Simulation summary

Calculations on ordered Ga0.25Al0.75As in P-43m, #215 ((001) in-plane biaxial strain of +3%) with DFT-r2SCAN yield a density of 3.972 g cm⁻³, a mean distance to the closest neighbouring atom of 2.482 Å, a minimum first-shell distance around Ga of 2.490 Å, a maximum first-shell bond length around gallium of 2.490 Å and a strain perpendicular to the (001) plane of -2.869 %.
With DFT-r2SCAN, we obtain for Ag2ZnSiS4 in I-4 a density of 4.371 g cm⁻³, a mean distance to the closest neighbouring atom of 2.268 Å, a lattice constant a of 5.706 Å, a cell parameter along the c axis of 10.21 Å and a mean Si-site bond distance (CN = 4) of 2.137 Å. Experiment gives Ag2ZnSiS4 (monoclinic, Pc) a density of 4.366 g/cm³ (calculated from X-ray cell).
Calculations on HfNi3Zn4 in I4/mmm, #139 with DFT-r2SCAN yield a density of 9.523 g cm⁻³, a mean distance to the closest neighbouring atom of 2.563 Å, a lattice constant a of 5.127 Å, a cell parameter along the c axis of 8.175 Å and a mean Ni-site bond distance (CN = 12) of 2.676 Å.
Calculations on La3CaAu in Pm-3m, #221 with DFT-r2SCAN yield a density of 5.200 g cm⁻³, a mean distance to the closest neighbouring atom of 3.212 Å, a lattice constant a of 5.932 Å and a mean La-site bond distance (CN = 2) of 2.966 Å.
Calculations on AgAu2In in P4/mmm, #123 with DFT-r2SCAN yield a density of 13.85 g cm⁻³, a mean distance to the closest neighbouring atom of 2.907 Å, a lattice constant a of 4.430 Å, a cell parameter along the c axis of 3.766 Å and a mean Ag-site bond distance (CN = 12) of 2.982 Å.
With r²SCAN+D3(BJ), we obtain for Pt2SeS3 in P-3m1 a density of 8.112 g cm⁻³, a mean distance to the closest neighbouring atom of 2.406 Å, a lattice constant a of 7.177 Å, a cell parameter along the c axis of 5.188 Å, an average distance d_avg from S to the 3 nearest atoms of 2.389 Å and an average distance d_avg from Se to the 3 nearest atoms of 2.506 Å.
With r²SCAN+rVV10, we obtain for SnWMoSe6 in Cm, #8 a density of 7.124 g cm⁻³, a mean distance to the closest neighbouring atom of 2.561 Å, a lattice constant a of 16.69 Å, a lattice parameter b of 3.441 Å, a cell parameter along the c axis of 7.511 Å and a cell angle beta (conventional cell) of 109.4 deg.
With DFT-r2SCAN, we obtain for ordered Mg0.5Cd0.5As2 in F222, #22 a density of 4.870 g cm⁻³, a mean distance to the closest neighbouring atom of 2.528 Å, an average distance d_avg from Cd to the 4 nearest atoms of 2.716 Å and an average distance d_avg from Mg to the 4 nearest atoms of 2.676 Å.
Calculations on KZn2BSe3Cl2 in R32, #155 with DFT-r2SCAN yield a density of 3.401 g cm⁻³, a mean distance to the closest neighbouring atom of 2.247 Å, a lattice constant a of 6.360 Å, a cell parameter along the c axis of 20.42 Å and an average distance from the Se site to its first coordination shell of 1.939 Å.
Calculations on TiNiCuAl in F-43m (+1% biaxial strain in the (001) plane) with DFT-r2SCAN yield a density of 6.300 g cm⁻³, a mean distance to the closest neighbouring atom of 2.565 Å, a minimum first-shell distance around Cu of 2.565 Å, a maximum first-shell bond length around copper of 2.565 Å and a strain perpendicular to the (001) plane of -1.250 %.
Calculations on ordered Sr0.5Ca0.5Se2 in P2/c, #13 with DFT-HSE06 yield a density of 4.267 g cm⁻³, a mean distance to the closest neighbouring atom of 2.633 Å, a lattice constant a of 9.073 Å, a lattice parameter b of 4.690 Å, a cell parameter along the c axis of 9.061 Å and a cell angle beta (conventional cell) of 116.4 deg.
Calculations on SrCaMgAsP in Cmc2_1, #36 with DFT-r2SCAN yield a density of 3.346 g cm⁻³, a mean distance to the closest neighbouring atom of 2.790 Å, a lattice constant a of 4.337 Å, a lattice parameter b of 16.95 Å, a cell parameter along the c axis of 6.965 Å and an average distance d_avg from P to the 6 nearest atoms of 2.882 Å.